{"formula": "YZnSi", "sg": "P6̄m2, No. 187", "xc": "r²SCAN", "mean atomic volume [A^3/atom]": 19.6}
{"formula": "CoTiI₆", "sg": "C2/m, No. 12", "xc": "r2SCAN+U+rVV10", "electron density-of-states effective mass [mₑ]": 11, "N_c at 300 K [cm⁻³]": 8.9e+20, "splitting between the lowest CB and the next like-spin CB [eV]": 0.00, "effective mass (holes) [mₑ]": 1.2, "hole DOS mass m_dh [mₑ]": 1.8, "valence band effective density of states N_v at 300 K [cm⁻³]": 6.1e+19}
{"formula": "KMnInI₄", "sg": "P2₁/m, No. 11", "xc": "r2SCAN+U+rVV10", "distance between the nearest manganese and iodine atoms [angstrom]": 2.69, "distance between the nearest indium and iodine atoms [angstrom]": 3.47, "distance between the nearest potassium and iodine atoms [angstrom]": 3.49}
{"formula": "BiMgRuO₆", "sg": "P3̄1c, No. 163", "xc": "r²SCAN", "valence-band hole effective mass within the ab plane [mₑ]": 1.8, "effective mass of holes in the c direction [mₑ]": 5.9}
{"formula": "Ba₂CuF₇", "sg": "C2/c, No. 15", "xc": "r2SCAN shifted to the HSE06 gap", "zero-frequency electronic refractive index": 1.63, "electronic part of the relative permittivity (ε_el)": 2.65, "n(589 nm)": 1.67, "long-wavelength birefringence": 0.198, "optical birefringence at 589 nm": 0.243, "ν_d": 16}
{"formula": "Ca₂Pt₅InAl₂", "sg": "P4/mbm, No. 127", "xc": "r²SCAN", "EFG V_zz (Ca) [×10²¹ V/m²]": -0.75, "η_Q(Ca)": 0.86, "Ca quadrupolar coupling constant C_Q (absolute value) [MHz]": 0.739, "position of the highest-frequency peak in the calcium NQR spectrum [MHz]": 0.146, "EFG V_zz (In) [×10²¹ V/m²]": 2.36, "η_Q(In)": 0.00}
{"formula": "RuBrCl₂", "sg": "Ama2, No. 40", "xc": "r²SCAN", "mean atomic spin moment of ruthenium including its induced spin density [μ_B]": 0.31}
{"formula": "Mg₂OsH₆", "sg": "Fm3̄m, No. 225", "xc": "r²SCAN", "K/G": 1.42, "P-wave velocity V_P [km/s]": 5.41, "shear sound velocity [km/s]": 3.26, "average speed of sound [km/s]": 3.60, "Debye temperature T_D [K]": 533, "minimum lattice contribution to the thermal conductivity [W/m-K]": 1.6}
{"formula": "LaMg9Ga3", "sg": "C2/m", "xc": "r²SCAN", "reflectivity (450 nm) [%]": 73, "reflectivity (550 nm) [%]": 76, "reflectivity (633 nm) [%]": 76, "reflectivity (650 nm) [%]": 76}
{"formula": "BaSr₅Ca₆", "sg": "Immm, No. 71", "xc": "r²SCAN", "EFG V_zz (Ba) [×10²¹ V/m²]": -1.83, "η_Q(Ba)": 0.54, "Ba quadrupolar coupling constant C_Q (absolute value) [MHz]": 10.4, "position of the highest-frequency peak in the barium NQR spectrum [MHz]": 5.47}
{"formula": "MgMn2(PO4)2F2", "sg": "P-1", "xc": "r2SCAN+U", "distance between the nearest phosphorus and oxygen atoms [angstrom]": 1.51, "distance between the nearest manganese and oxygen atoms [angstrom]": 1.91, "distance between the nearest magnesium and fluorine atoms [angstrom]": 1.94}
{"formula": "Ca₂Zn₁₅In₂", "sg": "R3̄m, No. 166", "xc": "r²SCAN", "n(Zn 3d) per atom summed over filled states": 10, "normalized first moment of the occupied Zn 3d projected density of states about E_F [eV]": -7.79, "n(In 5s) per atom summed over filled states": 1.5, "normalized first moment of the occupied In 5s projected density of states about E_F [eV]": -6.19, "n(In 5p) per atom summed over filled states": 3.4, "normalized first moment of the occupied In 5p projected density of states about E_F [eV]": -3.72}
{"formula": "La₂Cu₃Zn₂", "sg": "Cmcm, No. 63", "xc": "r²SCAN", "heat of formation [eV atom⁻¹]": -0.24}
{"formula": "ordered ZnIn₀.₅Ga₂.₅", "sg": "Immm, No. 71", "xc": "r²SCAN", "ε_1 at 633 nm": -46, "ε_2 at 633 nm": 35}
{"formula": "Th(C2O4)2·2H2O", "sg": "C2/c", "xc": "r2SCAN+rVV10 shifted to the HSE06 gap", "refractive index at 589 nm for light polarized at 7° to a": 1.58, "refractive index n along [010] at λ = 589 nm": 1.70, "principal refractive index at 589 nm (axis nearly normal to the ab plane)": 1.76}
{"formula": "PrPoCl", "sg": "P4/nmm", "xc": "r2SCAN+rVV10", "heat of formation [eV atom⁻¹]": -2.06}
{"formula": "Sr3La2Pt4Zn2", "sg": "P-3m1", "xc": "r2SCAN+rVV10", "absorption cross section per unit volume of a small sphere in water from 400 to 700 nm [μm²/μm³]": 29, "absorption cross section per unit volume of a small sphere in water from 700 to 1350 nm [μm²/μm³]": 7.4}
{"formula": "LaNi₂Rh", "sg": "R3̄m, No. 166", "xc": "r²SCAN", "magnetization M [μ_B/atom]": 0.00}
{"formula": "RuPd₂Pt", "sg": "P4mm, No. 99", "xc": "r²SCAN", "remark": "metallic, and in good metals electrons carry most of the heat", "K/G": 2.41, "P-wave velocity V_P [km/s]": 5.03, "shear sound velocity [km/s]": 2.60, "average speed of sound [km/s]": 2.91, "Debye temperature T_D [K]": 354, "minimum lattice contribution to the thermal conductivity [W/m-K]": 0.95}
{"formula": "MgHf₂ZrN₄", "sg": "Imma, No. 74", "xc": "r²SCAN", "Zr quadrupolar coupling constant C_Q (absolute value) [MHz]": 2.76, "position of the highest-frequency peak in the zirconium NQR spectrum [MHz]": 0.812}
{"formula": "NbV₂Ga₄", "sg": "I4/mmm, No. 139", "xc": "r²SCAN", "ρλ figure of merit along the worst transport axis [×10⁻¹⁶ Ω m²]": 48.4}
{"formula": "La₂PtAg", "sg": "P2₁/m, No. 11", "xc": "r²SCAN", "ρλ figure of merit along the worst transport axis [×10⁻¹⁶ Ω m²]": 23.2}
{"formula": "Y2CuAl", "sg": "Amm2", "xc": "r²SCAN", "Bader partial charge averaged over Y sites [e]": 1.45, "Bader partial charge averaged over Cu sites [e]": -1.75, "Bader partial charge averaged over Al sites [e]": -1.14}
{"formula": "CuCr₂WO₈", "sg": "Cmmm, No. 65", "xc": "r2SCAN+U", "heat of formation [eV atom⁻¹]": -1.84}